DFT results

| formula | functional | remark | ΔE_rxn (species adsorbed separately) [eV] |
|---|---|---|---|
| dissociation step H2* → 2H* on the silicon-terminated (011) surface of PtSi (indexed with b < a < c) | rev-vdW-DF2 | not checked against measurements | -1.23 |